Computed values

Formula  Symmetry  System  Theory  Remark  Result
Mg5Pb3S4Se2Te2  I4mm  -  DFT-r2SCAN  -  enthalpy of formation -0.96 eV atom⁻¹
Ca2VMnO7  Cm  -  PBEsol+U  -  largest local spin magnetic moment μ_spin 1.775 Bohr magnetons
titanium trisulphide  P2_1/m  Bi dopant on a S site (Bi_S) (site 2 of 3), 1 out of 24  DFT (LDA)  -  calculated energy gap between occupied and unoccupied states 0.000 eV
MgAg3Ga3  R-3  neutral C interstitial (C_i), pure-element reservoirs, 28-atom supercell  DFT-HSE06  doubtful: it includes the strain energy of another functional's geometry  E_f 2.32 eV
Ti3Ir2Pd  P4/mmm  -  SOGGA11  -  near-Fermi-level density of states (DOS, window half-width ≈ 0.4 eV) 1.121 states/eV per atom
Sc3Rh4Ga  R-3m  Al dopant on a Ga site (Al_Ga), 1 out of 4  DFT-r2SCAN  -  near-Fermi-level density of states (DOS, window half-width ≈ 0.4 eV) 0.302 states/eV per atom
TeS  P1  P dopant on a S site (P_S) (site 3 of 3), 1 out of 12  DFT-PBEsol  -  calculated largest energy gap near the Fermi level 0.311 eV; calculated energy gap between occupied and unoccupied states 0.000 eV
Mg4La2PtAg  Amm2  -  HISS  -  calculated band gap Eg 0.00 eV